Computed values

[DFT (PBEsol)] VSSe, nanosheet (remark: doubtful): work function = 5.27 eV